Computed values

With DFT (r2SCAN), we obtain for the (100) surface of BaGa3Al (I4mm) (6.8 Å film) a surface energy σ of 0.79 J/m².
With HSEsol+SOC, we obtain for the (110) surface of IrRuO₄ (I4₁md) (thickness t = 11.2 Å) (remark: doubtful: it includes the strain energy of another functional's geometry) a surface energy σ of 2.31 J/m².
Calculations on the (110) surface of MoW₂Nb (Fm-3m) (thickness t = 11.2 Å) with SOGGA (remark: doubtful: it includes the strain energy of another functional's geometry) yield a surface energy σ of 3.44 J/m².
Calculations on the (11-20) surface of Cd₂MgSe₂Te (P3m1) (thickness t = 4.4 Å) with hybrid DFT (HSE06) yield a surface energy σ of 0.25 J/m².
Calculations on the (11-20) surface of Au₂Nb (P6/mmm) (thickness t = 6.9 Å) with hybrid DFT (HSE06) (remark: doubtful: it includes the strain energy of another functional's geometry) yield a surface energy σ of 1.90 J/m².
Calculations on the (101) surface of cristobalite-type GeO₂ (P4₁2₁2) (thickness t = 12.3 Å) with MACE-MPA-0 (machine-learned potential) yield a surface energy σ of 0.78 J/m².
With BEEF-vdW, we obtain for the (100) surface of BiRhCa (Pnma) (thickness t = 14.6 Å) (remark: doubtful: it includes the strain energy of another functional's geometry) a surface energy σ of 0.74 J/m².
Calculations on the (010) surface of Mg2AgInS4 (Cm) (10.1 Å film) with HSEsol (remark: doubtful: it includes the strain energy of another functional's geometry) yield a surface energy σ of 0.52 J/m².
Calculations on the (100) surface of GaNa₃I₄ (I4/mmm) (thickness t = 16.0 Å) with r2SCAN+SOC (remark: doubtful: it includes the strain energy of another functional's geometry) yield a surface energy σ of 0.12 J/m².
With DFT (r2SCAN), we obtain for the (010) surface of In2Al2PSb3 (Cm) (8.7 Å film) a surface energy σ of 0.55 J/m².
Calculations on the (100) surface of GaNi₄Fe₃ (I4/mmm) (thickness t = 3.5 Å) with SevenNet-l3i5 (machine-learned potential) yield a surface energy σ of 1.67 J/m².
With rev-vdW-DF2, we obtain for the (10-10) surface of Ga₅Ba (P6/mmm) (thickness t = 7.9 Å) (remark: doubtful: it includes the strain energy of another functional's geometry) a surface energy σ of 0.63 J/m².